Computed values

crystal & space group & system & functional & remark & result \\
\hline
cesium octahydrotriborate (CsB3H8) & Cmcm & p-type transport & HSE06 + SOC & - & (S²σ/τ)_max at T = 300 K 25 ×10¹⁰ W/(m K² s); (S²σ/τ)_max at T = 600 K 28 ×10¹⁰ W/(m K² s); (S²σ/τ)_max at T = 900 K 28 ×10¹⁰ W/(m K² s) \\
bismuth octaborate (Bi2B8O15) & P-1 & negative charge carriers (e⁻) & HSE06 + SOC & The electrons are so heavy that they may hop rather than move in bands, which the calculation assumes & (S²σ/τ)_max at T = 300 K 1.8 ×10¹⁰ W/(m K² s); (S²σ/τ)_max at T = 600 K 2.8 ×10¹⁰ W/(m K² s); (S²σ/τ)_max at T = 900 K 3.5 ×10¹⁰ W/(m K² s) \\
CdIn4Sb4Se & R3m & negative charge carriers (e⁻) & HSE06 + SOC & - & (S²σ/τ)_max at T = 300 K 0.50 ×10¹⁰ W/(m K² s); (S²σ/τ)_max at T = 600 K 1.7 ×10¹⁰ W/(m K² s); (S²σ/τ)_max at T = 900 K 4.2 ×10¹⁰ W/(m K² s) \\
BaZnS2 (barium zinc sulfide) & Pnma & negative charge carriers (e⁻) & HSE06 + SOC & - & maximum PF/τ at 300 K with a Seebeck coefficient of at least 100 μV/K in magnitude 3.1 ×10¹⁰ W/(m K² s) \\
BaCu2GeS4 & P3121 & p-type transport & HSE06 + SOC & - & (S²σ/τ)_max at T = 900 K 18 ×10¹⁰ W/(m K² s) \\
W3MoSe4S4 & P3m1 & p-type transport & HSE06 + SOC & - & maximum PF/τ at 300 K with a Seebeck coefficient of at least 100 μV/K in magnitude 2.1 ×10¹⁰ W/(m K² s); maximum PF/τ at 600 K with a Seebeck coefficient of at least 100 μV/K in magnitude 5.4 ×10¹⁰ W/(m K² s); maximum PF/τ at 900 K with a Seebeck coefficient of at least 100 μV/K in magnitude 17 ×10¹⁰ W/(m K² s) \\
Bi6GeTe10 & R-3m & electrons & r2SCAN + SOC & The undoped crystal's own electrons and holes change the coefficient by 10 μV/K or more up to 10¹⁹ per cm³ at 300 K, up to 10¹⁹ at 600 K and up to 10²⁰ at 900 K, and the second set's often at heavier doping and lower temperature too. Those values hang on the gap, and on giving electrons and holes the same relaxation time. r2SCAN usually makes a gap too narrow. HSE06 gives these bands a gap of 0.02 eV & (S²σ/τ)_max at T = 300 K 3.4 ×10¹⁰ W/(m K² s) \\
ordered MoSe0.5S1.5 & P3m1 & negative charge carriers (e⁻) & HSE06 + SOC & - & maximum PF/τ at 300 K with a Seebeck coefficient of at least 100 μV/K in magnitude 8.7 ×10¹⁰ W/(m K² s); maximum PF/τ at 600 K with a Seebeck coefficient of at least 100 μV/K in magnitude 24 ×10¹⁰ W/(m K² s) \\